DFT results

1. Al$_{2}$CuAgO$_{4}$ (space group P$\bar{6}$m2), magnesium substitutional on copper: r²SCAN with HSE06 band edges (+/0) charge transition level above the VBM 2.22 eV, (+/0) charge transition level below the CBM 0.12 eV
2. calcium metaphosphate (space group Cc), interstitial hydrogen atom: hybrid DFT (HSE06) (+/-) charge transition level above the VBM 4.58 eV, (+/-) charge transition level below the CBM 3.12 eV
3. theta-aluminium oxide, hafnium-nitrogen pair (Hf$_{Al}$–N$_{O}$): DFT (r2SCAN) (2+/+) charge transition level above the VBM -0.25 eV, (+/0) charge transition level above the VBM 0.79 eV, (0/-) charge transition level above the VBM 5.27 eV, (-/2-) charge transition level above the VBM 5.53 eV
4. Be$_{2}$ZnS$_{3}$ (space group Fdd2), sulfur antisite on the zinc site: hybrid DFT (HSE06) (remark: further charges may be stable) (2+/+) charge transition level above the VBM 0.20 eV, (2+/+) charge transition level below the CBM 3.90 eV, (+/0) charge transition level above the VBM 0.83 eV, (+/0) charge transition level below the CBM 3.27 eV, (0/2-) charge transition level above the VBM 2.26 eV, (0/2-) charge transition level below the CBM 1.84 eV
5. 2H-MoS2 (space group P63/mmc), O on S's site next to interstitial H: hybrid DFT (HSE06) (+/0) charge transition level above the VBM 1.01 eV, (+/0) charge transition level below the CBM 0.43 eV
6. Ruddlesden-Popper Sr2SnO4 (space group I4/mmm), interstitial Sn: DD-RSH-CAM (remark: further charges may be stable) (4+/2+) charge transition level above the VBM 2.94 eV, (4+/2+) charge transition level below the CBM 3.10 eV, (2+/0) charge transition level above the VBM 4.95 eV, (2+/0) charge transition level below the CBM 1.08 eV
7. C$_{2}$H$_{4}$CdN$_{8}$O$_{2}$ (space group P$\bar{1}$), oxygen-site vacancy, on the 2i (0.15, 0.42, 0.7) site: r²SCAN+rVV10 with HSE06 band edges (2+/0) charge transition level above the VBM 1.64 eV, (2+/0) charge transition level below the CBM 3.21 eV
8. In$_{2}$Ca$_{3}$As$_{4}$ (space group Pnnm), indium antisite on the arsenic site, Wyckoff position 4g (0.23, 0.83, 0): r²SCAN+rVV10 with HSE06 band edges (0/-) charge transition level above the VBM 0.46 eV, (0/-) charge transition level below the CBM 0.41 eV